Computed values

1. Mg4Cu in I4/m: DFT (r2SCAN) density 2.75 g/cm³, energy above competing phases 44 meV/atom, cohesive energy 2.16 eV/atom, states at Fermi level 0.30 per eV per atom